Q: What does rev-vdW-DF2 give for *MoOCl3 → *MoCl3 + *O on Mo5Si3(110) (Si-terminated) (remark: the barrier may be far too high, as the path may not begin at the reactant's lowest pose)?
A: The Mo–O distance in the transition state, breaking bond is 2.36 Å, the magnitude of the imaginary vibrational wavenumber at the saddle point, slab kept rigid is 103 cm-1, the net charge on the adsorbate at the saddle point (Bader partitioning) is -2.24 e and the ZPE correction to the forward barrier is -0.03 eV.

Q: What does rev-vdW-DF2 give for the reaction MoO2(acac)2* → MoO2(acac)* + acac* on Mo(321) precovered with 16.2 B per nm² (1.67 nm² cell, acac: acetylacetonate) (remark: the barrier may be too high, as the path starts above the reactants' lowest state)?
A: The Mo–O distance in the transition state, breaking bond is 2.32 Å, the magnitude of the imaginary vibrational wavenumber at the saddle point, slab kept rigid is 93 cm-1, the net charge on the adsorbate at the saddle point (Bader partitioning) is -1.67 e and the ZPE correction to the forward barrier is -0.02 eV.